Calculated properties

Task: estimate the DFT (PBEsol) result for tetragonal tellurium disulfide (#92).
Answer: lowest optical phonon at the zone centre (negative if imaginary) 49.12 cm⁻¹

Q: What does DFT (r2SCAN) give for Hg3ZnSe4 (I-42m)?
A: The lowest optical phonon at the zone centre (negative if imaginary) is 19.91 cm⁻¹.

Q: What does r²SCAN+D3(BJ) give for ScTiNO2 (I212121)?
A: The lowest optical phonon at the zone centre (negative if imaginary) is -64.65 cm⁻¹, the mean electronic relative permittivity is 7.443 and the long-wavelength refractive index (mean over directions) is 2.728.

Q: What does EAM (force field) give for monoclinic FeCo3Pt2 intermetallic (#10)?
A: The lowest optical phonon at the zone centre (negative if imaginary) is 56.76 cm⁻¹.

Q: What does hybrid DFT (HSE06) give for orthorhombic Ca3SeC3 (#65) (uniaxial [010] strain of +1%)?
A: The lowest optical phonon at the zone centre (negative if imaginary) is 56.43 cm⁻¹.

Q: What does DFT (r2SCAN) give for ferroelectric LiTaO3 (R3c) (at 15 GPa)?
A: The lowest optical phonon at the zone centre (negative if imaginary) is 159.8 cm⁻¹, the mean lattice thermal conductivity at 300 K is 12.38 W/(m K), the lattice thermal conductivity along the c axis at 300 K is 15.15 W/(m K) and the mean lattice thermal conductivity at 300 K with a single isotope of each element is 12.42 W/(m K).
Experimentally, LiTaO3 (R3c) at ambient pressure has a thermal conductivity of 4.4 W/(m K) (298 K) and a thermal conductivity of 4.2 W/(m K) (single crystal).

Task: estimate the DFT (r2SCAN) result for tetragonal ordered BeS0.5Se0.5 (#122) (uniaxial [100] strain of -0.8%).
Answer: lowest optical phonon at the zone centre (negative if imaginary) 165.7 cm⁻¹, mean lattice thermal conductivity at 300 K 56.74 W/(m K), lattice thermal conductivity across the c axis at 300 K 54.98 W/(m K), lattice thermal conductivity along the c axis at 300 K 60.26 W/(m K) and mean lattice thermal conductivity at 300 K with a single isotope of each element 68.57 W/(m K)

Task: estimate the DFT (PBEsol) result for rhombohedral ordered AlAs0.2Sb0.8 (#160) (at 3 GPa).
Answer: lowest optical phonon at the zone centre (negative if imaginary) 35.25 cm⁻¹

Task: estimate the HSEsol result for cubic YPd2Sn intermetallic (#225) (at 10 GPa).
Answer: lowest optical phonon at the zone centre (negative if imaginary) 83.09 cm⁻¹

Task: estimate the HISS+SOC result for tetragonal Ca2AuMg intermetallic (#123).
Answer: lowest optical phonon at the zone centre (negative if imaginary) 25.24 cm⁻¹

Task: estimate the PET-OMAD-S (machine-learned potential) result for tetragonal Ti6AlSn intermetallic (#123).
Answer: lowest optical phonon at the zone centre (negative if imaginary) 127.4 cm⁻¹

Task: estimate the PET-OMat-S (machine-learned potential) result for Nb4Ru (Fmmm).
Answer: lowest optical phonon at the zone centre (negative if imaginary) 74.36 cm⁻¹

Task: estimate the DFT (r2SCAN) result for BaCa3S4 (Cmmm).
Answer: lowest optical phonon at the zone centre (negative if imaginary) 91.34 cm⁻¹, mean electronic relative permittivity 4.588 and long-wavelength refractive index (mean over directions) 2.142

Q: What does GFN1-xTB (tight binding) give for trigonal In3Al3NP5 (#156)?
A: The lowest optical phonon at the zone centre (negative if imaginary) is 29.73 cm⁻¹.

Task: estimate the DFT (PBEsol) result for tetragonal aluminum monophosphide (#136) (uniaxial [001] strain of -3%).
Answer: lowest optical phonon at the zone centre (negative if imaginary) 43.59 cm⁻¹, mean lattice thermal conductivity at 300 K 34.71 W/(m K), lattice thermal conductivity across the c axis at 300 K 30.73 W/(m K), lattice thermal conductivity along the c axis at 300 K 42.66 W/(m K) and mean lattice thermal conductivity at 300 K with a single isotope of each element 34.71 W/(m K)
As measured, unstrained AlP (cubic, F-43m) has a thermal conductivity of 92 W/(m K). As measured, unstrained AlP (sphalerite, F-43m) has a thermal conductivity of 92 W/(m K) (300 K). As measured, unstrained AlP (zincblende, F-43m) has a thermal conductivity of 90 W/(m K) (298 K).

Q: What does DFT (PBEsol) give for Sc4Co (I4/m) (+1% biaxial strain in the (100) plane, other dimensions held)?
A: The lowest optical phonon at the zone centre (negative if imaginary) is 83.37 cm⁻¹.